First-principles data

Sn3 Te3 Y10 [P-62m, #189]
functional: r2SCAN
largest local moment: 0.30 Bohr magnetons
saturation magnetisation μ_0M_s: 0.08 T
abs((N_↑ − N_↓)/(N_↑ + N_↓)) at E_F: 1 %
energy by which FM order is favored over the best competing order: 8 meV per magnetic atom

C1 In2 Y6 [Fm-3m, #225]
functional: r2SCAN
remark: the magnetic order is undecided
largest local moment: 0.06 Bohr magnetons
saturation magnetisation μ_0M_s: 0.05 T
abs((N_↑ − N_↓)/(N_↑ + N_↓)) at E_F: 7 %
energy by which FM order is favored over the best competing order: 3 meV per magnetic atom

anti-Th3P4-type Pr4Bi3
functional: r2SCAN+rVV10
remark: 4f moments left out
largest local moment: 0.27 Bohr magnetons
saturation magnetisation μ_0M_s: 0.12 T
abs((N_↑ − N_↓)/(N_↑ + N_↓)) at E_F: 17 %
energy by which FM order is favored over the best competing order: 8 meV per magnetic atom

Bi4 Hf5 [I4/m, #87]
functional: r2SCAN+rVV10
largest local moment: 0.43 Bohr magnetons
saturation magnetisation μ_0M_s: 0.10 T
abs((N_↑ − N_↓)/(N_↑ + N_↓)) at E_F: 16 %

CuWO3F2 [P21/m]
functional: r2SCAN+U
largest local moment: 0.78 Bohr magnetons
saturation magnetisation μ_0M_s: 0.00 T
energy by which FM order is favored over the best competing order: -1 meV per magnetic atom

Ba1 Cu3 O12 Sn4 [Im-3, #204]
functional: r2SCAN+U
largest local moment: 0.71 Bohr magnetons
saturation magnetisation μ_0M_s: 0.15 T
energy by which FM order is favored over the best competing order: 1 meV per magnetic atom

Fe7Al3 [R-3m]
functional: r2SCAN
largest local moment: 2.69 Bohr magnetons
saturation magnetisation μ_0M_s: 1.63 T
abs((N_↑ − N_↓)/(N_↑ + N_↓)) at E_F: 65 %
energy by which FM order is favored over the best competing order: 24 meV per magnetic atom

CaMn2As2 [P-3m1]
functional: r2SCAN
largest local moment: 4.05 Bohr magnetons
saturation magnetisation μ_0M_s: 0.00 T
energy by which FM order is favored over the best competing order: -329 meV per magnetic atom